Computed values

At the PET-MAD-S 1.6+D3(BJ) (machine-learned potential) level, In4TeSeS2 (P3m1) shows a K0 of 29 GPa.